crystal & system & method & remark & minimum pseudocubic lattice parameter [Å] & median of the three pseudocubic lattice parameters [Å] & longest pseudocubic lattice parameter [Å] \\
\hline
(Ba, Nb) co-doped monoclinic HfO2 (P21/c) with 6.25% Ba and 12.5% Nb on the cation sites & cell and ions relaxed to zero stress, single Hf26Nb4Ba2O64 SQS cell & DFT-LDA & not checked against measurements & 5.097 & 5.166 & 5.225 \\
monoclinic (P21/c) ZrO2 with V on 3.12% of cation sites and N on 1.56% of anion sites & cell and ions relaxed to zero stress, single Zr31VO63N SQS cell & DFT-LDA & not checked against measurements & 5.080 & 5.170 & 5.235 \\
nitrogen-doped polar orthorhombic HfO2 (space group Pca2_1), N on 3.12% of anion sites, compensating V_O on 1.56% of O sites & Hf32O61N2 supercell in its lowest-energy orientation, clamped to the +2% biaxially strained (111) plane of the polar phase & r2SCAN+rVV10 & not checked against measurements & 5.063 & 5.090 & 5.285 \\
antipolar orthorhombic Pbca HfO2 with a lutetium cation fraction of 6.25% and a compensating oxygen-vacancy concentration of 1.56% of O sites & εxx = εyy = 0% referred to the polar phase's (001) plane, this phase's own lowest-energy orientation, one SQS realization, Hf30Lu2O63 & GGA-PBEsol & not checked against measurements & 5.028 & 5.058 & 5.236 \\
tetragonal (P42/nmc) ZrO2 co-doped with 3.12 at.% Ca and 3.12 at.% W (cation basis) & cell and ions relaxed to zero stress, single Zr30CaWO64 SQS cell & HSE & not checked against measurements & 5.086 & 5.089 & 5.233 \\
polar Pca2₁ phase of HfO2 with 6.25 cat.% Nd and compensating vacancies on 1.56% of O sites & εxx = εyy = +2% referred to the polar phase's (111) plane, this phase's own lowest-energy orientation, one SQS realization, Hf30Nd2O63 & GGA-PBEsol & not checked against measurements & 5.086 & 5.112 & 5.296 \\
antipolar orthorhombic Pbca Hf0.25Zr0.75O2 with a barium cation fraction of 3.12% and a compensating oxygen-vacancy concentration of 1.56% of O sites & cell and ions relaxed to zero stress, single Zr24Hf7BaO63 SQS cell & DFT-LDA & not checked against measurements & 4.979 & 5.053 & 5.223 \\
tetragonal (P42/nmc) HfO2 co-doped with 9.38 at.% Sc and 9.38 at.% V (cation basis) & cell and ions relaxed to zero stress, single Hf26Sc3V3O64 SQS cell & r²SCAN & not checked against measurements; the tetragonal cell is distorted, and is tetragonal only on average & 5.021 & 5.076 & 5.220 \\
t-HfO2 (P42/nmc) co-doped on the anion sublattice with 1.56% N and 1.56% H & fully relaxed Hf32O62NH supercell & HSE & not checked against measurements & 5.059 & 5.059 & 5.178 \\
non-polar Pbcn phase of HfO2 with 6.25% of the cations replaced by Al and 3.12% by Mo & cell and ions relaxed to zero stress, single Hf29Al2MoO64 SQS cell & r²SCAN & not checked against measurements & 4.871 & 5.181 & 5.701 \\
polar orthorhombic (Pca21) ZrO2 with In on 6.25% of the cation sites and compensating vacancies on 1.56% of the O sites & clamped to the polar phase's (001) plane at +2% biaxial strain, in its own lowest orientation, one quasi-random Zr30In2O63 cell & r2SCAN+rVV10 & not checked against measurements & 5.010 & 5.170 & 5.375 \\
t-Hf0.5Zr0.5O2:Ag (P42/nmc) with 6.25% Ag on the cation sublattice and 4.69% charge-compensating V_O on the O sublattice & cell and ions relaxed to zero stress, single Hf15Zr15Ag2O61 SQS cell & r2SCAN+rVV10 & not checked against measurements; the tetragonal cell is distorted, and is tetragonal only on average & 5.101 & 5.101 & 5.156 \\
ZrO2, orthorhombic Pbca, antipolar, V_O site fraction 3.12%, uncompensated & Zr32O62 supercell in its lowest-energy orientation, clamped to the +2% biaxially strained (001) plane of the polar phase & GGA-PBEsol & not checked against measurements & 4.932 & 5.153 & 5.359 \\
antipolar orthorhombic Pbca ZrO2 with a potassium cation fraction of 6.25% and a compensating oxygen-vacancy concentration of 4.69% of O sites & cell and ions relaxed to zero stress, single Zr30K2O61 SQS cell & GGA-PBEsol & not checked against measurements & 5.013 & 5.138 & 5.264 \\
antipolar Pbca-HfO2 with 3.12% of the host cations replaced by yttrium and 3.12% by phosphorus & cell and ions relaxed to zero stress, single Hf30YPO64 SQS cell & r²SCAN & not checked against measurements & 5.014 & 5.090 & 5.251 \\
antipolar orthorhombic Pbca HfO2 with an aluminum cation fraction of 12.5% and a compensating oxygen-vacancy concentration of 3.12% of O sites & εxx = εyy = 0% referred to the polar phase's (111) plane, this phase's own lowest-energy orientation, one SQS realization, Hf28Al4O62 & GGA-PBEsol & not checked against measurements & 4.966 & 5.019 & 5.203 \\
antipolar Pbca-ZrO2 with 6.25% of the host cations replaced by zinc and 6.25% by molybdenum & cell and ions relaxed to zero stress, single Zr28Zn2Mo2O64 SQS cell & r²SCAN & not checked against measurements & 5.024 & 5.087 & 5.246 \\
Si-doped monoclinic Hf0.75Zr0.25O2 (P21/c) with 3.12% of cation sites substituted & cell and ions relaxed to zero stress, single Hf23Zr8SiO64 SQS cell & DFT-LDA & not checked against measurements & 5.046 & 5.120 & 5.235 \\
non-polar orthorhombic (Pbcn) HfO2 with Sr on 3.12% of the cation sites and Nb on 6.25% of the cation sites & stress-free, one quasi-random Hf29Nb2SrO64 cell & r²SCAN & not checked against measurements & 4.915 & 5.228 & 5.754 \\
tetragonal (P42/nmc) ZrO2 co-doped with 6.25 at.% Ge and 6.25 at.% Ti (cation basis) & cell and ions relaxed to zero stress, single Zr28Ge2Ti2O64 SQS cell & r2SCAN+rVV10 & not checked against measurements & 5.046 & 5.058 & 5.230 \\
tetragonal (P42/nmc) ZrO2 co-doped with 6.25 at.% Mg and 12.5 at.% Ta (cation basis) & cell and ions relaxed to zero stress, single Zr26Ta4Mg2O64 SQS cell & r²SCAN & not checked against measurements & 5.065 & 5.079 & 5.228 \\
sodium-doped HfO2, monoclinic P21/c polymorph, 6.25% cation-site substitution, 4.69% of O sites vacant as compensation & cell and ions relaxed to zero stress, single Hf30Na2O61 SQS cell & r2SCAN+rVV10 & not checked against measurements & 5.108 & 5.171 & 5.287 \\
antipolar orthorhombic (Pbca) HfO2 with K on 6.25% of the cation sites and compensating vacancies on 4.69% of the O sites & stress-free, one quasi-random Hf30K2O61 cell & r2SCAN+rVV10 & not checked against measurements & 4.982 & 5.112 & 5.237 \\
tetragonal (P42/nmc) ZrO2 co-doped with 6.25 at.% Sc and 3.12 at.% W (cation basis) & cell and ions relaxed to zero stress, single Zr29Sc2WO64 SQS cell & HSE & not checked against measurements & 5.074 & 5.077 & 5.226 \\